| formula | symmetry | case | method | remark | result |
|---|---|---|---|---|---|
| bare (0001) face of ruthenium | - | reaction HfCp(NMe2)3 → Hf(C5H5)(NMe2)2* + NMe2* (HfCp(NMe2)3 = (cyclopentadienyl)tris(dimethylamido)hafnium) at a full inhibitor layer of ethanol (bound by EtOH → C2H5O* + ½ H2; 5.7 per nm²), less one molecule per cell,, 1.57 nm² supercell | rev-vdW-DF2//r²SCAN+rVV10 | not checked against measurements; a product has no bond to the surface, and might desorb; the inhibitors move aside, over an unknown barrier | ΔE_rxn (separated reactants → adsorbed products) -0.83 eV |
| protonolysis reaction NbCl5(g) + N2H4(g) → Nb(NH2NH)Cl4(g) + HCl(g) | - | - | PW6B95-D3(BJ)//ωB97X-D3(BJ) | the same calculation in ωB97M-V missed its lab check on transition metals' reaction enthalpies | ΔH_rxn at 298 K -35.9 kJ/mol |
| La2B3Br | P-6m2 | r2SCAN structure | DFT-PBEsol | - | resistivity–mean free path product for transport along a, constant-λ approximation 37.5 ×10⁻¹⁶ Ω m²; ρλ along the c axis at constant λ 37.6 ×10⁻¹⁶ Ω m²; resistivity times electron mean free path (same λ for all states, from the directional mean of the conductivity) 37.5 ×10⁻¹⁶ Ω m² |
| am-InGaZnO4 | - | O atom (of a hydroxyl; neighbours Zn at 2.08 Å (which has 4 O), Ga at 2.13 Å (5 O), In at 2.18 Å (5 O); H at 0.974 Å; 0.97 Å from the defect) at interstitial H (charge +1; as a hydroxyl; nearest metals Zn at 2.5 Å, Ga at 2.5 Å, In at 2.6 Å, In at 3.4 Å and In at 3.4 Å) | LAK on r²SCAN geometries | such values missed their lab check; a learned potential made the glass | ¹⁷O quadrupolar coupling constant C_Q -6.14 MHz; asymmetry parameter η of the electric field gradient tensor 0.43 |
| isolated neutral Ne–Zr atom pair | - | lowest-energy spin-unrestricted solution found | scalar-relativistic r²SCAN | spin-contaminated, so the true ground state's may differ | net number of unpaired electrons at 1.8 Å 2 |
| 4H-SiC | P63mc, No. 186 | Mg_i, ground-state configuration along the migration path | DFT-r2SCAN | not checked against measurements | P_min (q = +2, EF at VBM), lowest principal value of the elastic dipole tensor Pij (P > 0 for expansion) 6.6 eV; elastic dipole tensor, middle principal component, q = +2, EF at VBM, positive if the defect expands the lattice 19.3 eV; elastic dipole tensor, max. principal value (q = +2, EF at VBM, > 0 for expansion) 19.3 eV |
| gas-phase reaction GeMe3(OEt) → GeHMe3 + MeCHO | - | - | transition-state theory on ωB97M(2)//PBE0-D3(BJ) | not checked against measurements | base-10 logarithm of the high-pressure limiting rate constant (in s⁻¹) at 200 °C -16.0; base-10 logarithm of the high-pressure limiting rate constant (in s⁻¹) at 300 °C -10.9; base-10 logarithm of the high-pressure limiting rate constant (in s⁻¹) at 400 °C -7.3 |
| monoclinic HfO2 | P21/c | Al on Hf's site next to a vacancy of O, charge +2, spin 1/2, on the O site with 3 Hf at a mean 2.08 Å, about C1 symmetry, nucleus: O with 1 Al at 1.85 Å and 2 Hf at 2.08 to 2.18 Å, 2.39 Å from the atom with the most spin | r²SCAN on HSE06 geometries | - | ¹⁷O nuclear quadrupole coupling e²Qq/h -2.64 MHz; local spin population from Voronoi analysis 0.139 electrons |
| Ni_6 cluster on uncovered β-Mo2N(001) | - | no reaction with the surface | RPBE | the same calculation in r2SCAN+rVV10 missed its lab check | energy of the heaped or upright form less the flat-lying form 0.74 eV |
| am-In2O3 | - | O atom (bonded to 3 In; 2.59 Å from the defect) at interstitial H (charge -1; as H on metal; nearest metals In at 1.8 Å, In at 2.0 Å, In at 2.8 Å, In at 3.2 Å and In at 3.3 Å) | HSE06 on r²SCAN geometries | such values missed their lab check; a learned potential made the glass; usually not the lowest form at this charge | ¹⁷O quadrupolar coupling constant C_Q 5.78 MHz |
| GaN with 16.7% cation-site La doping in the layered-hexagonal (h-BN-type) phase, layers held planar | - | lattice-matched in plane to wurtzite (0001), biaxially strained by -3%, one SQS supercell (Ga40La8N48) | DFT-PBEsol | not checked against measurements | energy relative to the wurtzite film 412.3 meV per formula unit |
| F_O defect in a-In-Ga-Zn-O with a cation ratio of In:Ga:Zn = 1:1:4 | - | at the oxygen position bound to zinc at 1.91, 1.95 and 1.96 Å and to indium at 2.18 Å before defect formation | HSE06 (relaxed in HSE06) | a learned potential made the glass; not checked against measurements; one site in one model; includes a lasting rearrangement of the glass | (+/-) charge transition level below the CBM -1.00 eV |
| aqueous deprotonation reaction [NiCl(H2O)5]⁺ → [NiCl(OH)(H2O)4] + H⁺ | - | - | ωB97M-V/C-PCM//B3LYP-D4 with no outer waters and a literature proton hydration energy | the same calculation in ωB97M-V/SMD missed its lab check | acid dissociation constant (pKa) at 25 °C 11.2 |
| gas-phase dissociative electron attachment e⁻ + SiF3(StBu) → SiF3 + StBu⁻ | - | - | PBE0-D3(BJ)//ωB97X-D3(BJ) | not checked against measurements | thermochemical onset at 0 K 2.03 eV |
| beta-Si3N4 | - | V_Si-O_i, charge -3, spin 1/2, about Cs symmetry, nucleus: N with 1 O at 1.33 Å and 2 Si at 1.75 Å, 1.33 Å from the atom with the most spin | DD-PBE0 on HSE06 geometries | - | ¹⁴N isotropic hyperfine coupling constant 22.2 MHz; ¹⁴N anisotropic hyperfine constant b (A∥ = a + 2b) 14.7 MHz; ¹⁴N nuclear quadrupole coupling constant 4.09 MHz; local spin population from Voronoi analysis 0.275 electrons |
| In adatom on free-standing monolayer h-BN | - | - | r²SCAN+rVV10 + spin-orbit coupling | the electrons may not be bound; the conduction band edge is a weakly bound state; such values missed their lab check | (0/-) charge transition level below the CBM 0.29 eV |
| indium zinc oxide (amorphous, 5 In per 1 Zn) | - | H atom (neighbours In at 1.82 Å (which has 5 O); nearest O at 2.59 and 2.65 Å) at interstitial H (charge -1; as H on metal; nearest metals In at 1.8 Å, In at 2.6 Å, In at 2.7 Å, In at 3.0 Å and In at 3.1 Å) | LAK on r²SCAN geometries | such values missed their lab check, which had only other elements; a learned potential made the glass; usually not the lowest form at this charge | NQCC C_Q for ²H 0.046 MHz; asymmetry parameter η of the electric field gradient tensor 0.11 |
| the reaction CoF2* → CoF* + F* on Co(0001) | - | - | harmonic transition-state theory on optB88-vdW//rev-vdW-DF2 | the same calculation in rev-vdW-DF2 missed its lab check on barriers | log10 of the forward rate coefficient in s⁻¹ at 200 °C 8.8; log10 of the forward rate coefficient in s⁻¹ at 300 °C 9.7; log10 of the forward rate coefficient in s⁻¹ at 400 °C 10.2; log₁₀(k_−1/s⁻¹), reverse step, per site with θ = 1 for each reacting adsorbate, T = 300 °C 9.0 |
| reaction Ir(acac)(CO)* → Ir(CO)* + acac* on Si-terminated IrSi(011) (axes b < a < c) | - | acac: acetylacetonate | harmonic transition-state theory on rev-vdW-DF2 | this method missed its lab check on barriers; the barrier may be far too high, as the path may not begin at the reactant's lowest pose | log10 of the forward rate coefficient in s⁻¹ at 200 °C -2.0; log10 of the forward rate coefficient in s⁻¹ at 300 °C 0.9; log10 of the forward rate coefficient in s⁻¹ at 400 °C 2.9; log₁₀(k_−1/s⁻¹), reverse step, per site with θ = 1 for each reacting adsorbate, T = 300 °C 2.6 |
| Rh | Fm-3m | randomly placed interstitial H atoms, 5.8 per 100 lattice sites | DFT-PBEsol | - | smallest nearest-neighbour separation between hydrogen atoms 2.68 Å; shortest H–Rh distance 1.90 Å; smallest nearest-neighbour separation between rhodium atoms 2.61 Å |
| alpha-GeSe | Pnma, No. 62 | Ta_Ge | DFT-HSE06 | a charge may not be stable | ZPL energy for electron capture by the +1 charge state 0.77 eV |
| gas-phase dissociative electron attachment e⁻ + YH(OMe)2 → Y(OMe)2⁻ + H | - | - | CCSD(T)//ωB97X-D3(BJ) | not checked against measurements | thermochemical onset at 0 K 1.99 eV |
| gaseous GeMe3(OSiH3) | - | name: trimethyl(siloxy)germane | ωB97X-D3(BJ) | - | distance between the central Ge atom and a coordinating C atom 1.945 Å; internuclear separation R(Ge–O) 1.797 Å; smallest angle subtended at germanium by two bonded carbon atoms 112 degrees; ∠(C–Ge–C)_max 113 degrees; θ_min(C–Ge–O) 105 degrees; largest angle subtended at Ge by C and O 107 degrees |
| Al(110) + 4.4 Br/nm² (adsorbed on the bare surface) | - | 0.90 nm² surface cell | RPBE//r²SCAN+rVV10 | r2SCAN+rVV10 missed its lab check on level shifts | Φ 4.82 eV; change in work function from the unmodified surface 0.79 eV |